DFT results

At the PET-OMat-S (machine-learned potential) level, CeLaSb2Te2 (space group P4mm) (under uniaxial strain of -1.5% in the [100] direction, other dimensions fixed) shows a strain energy per atom of 2.092 meV/atom and a uniaxial stress (tension positive) of -1.498 GPa. According to SevenNet-l3i5 (machine-learned potential), the zirconium tantalum carbide ZrTa4C5 (space group R-3m) (-3% (0001) biaxial strain) has a strain energy per atom of 32.78 meV/atom and a ⟨σ∥⟩ (tension positive) of -15.61 GPa. According to GFN1-xTB (tight binding), zinc-blende aluminum phosphide (space group F-43m) (uniaxially strained by +2.4% along [110]) has a strain energy per atom of 3.570 meV/atom and a uniaxial stress (tension positive) of 2.191 GPa. At the rigid-ion Morse (force field) level, tetragonal zirconia (-1.6% (001) biaxial strain) (remark: doubtful) shows a strain energy per atom of 13.70 meV/atom and a ⟨σ∥⟩ (tension positive) of -12.80 GPa. At the DFT-PBEsol level, SiTi (space group Fm-3m) (-1.5% (001) biaxial strain) (remark: doubtful: it includes the strain energy of another functional's geometry) shows a strain energy per atom of -3.414 meV/atom. According to DFT-PBE, HgCd2S2Se (space group P3m1) (under +4.5% shear between [0001] and [11-20]) has a strain energy per atom of 2.317 meV/atom and a shear stress of 0.606 GPa. At the DFT-PBEsol level, AlB2P2As (space group Imm2) (uniaxially strained by -1% along [010]) shows a strain energy per atom of 1.075 meV/atom and a uniaxial stress (tension positive) of -2.251 GPa. According to PBE+D3(BJ), chalcopyrite copper gallium diselenide (-1.2% (001) biaxial strain) has a strain energy per atom of 1.583 meV/atom and a ⟨σ∥⟩ (tension positive) of -0.972 GPa.